At the r2SCAN + SOC level, MnRhGe (manganese rhodium germanide) (Ima2, no. 46) shows a magneto-crystalline anisotropy energy density K_MCA of 0.23 MJ/m³, a MAE of 0.064 meV per magnetic atom, a μ₀H_a of 0.55 T, a magnetic hardness parameter κ of 0.50, a theoretical maximum energy product of 228 kJ/m³ and a spin-only saturation magnetization μ₀M_s of 1.07 T.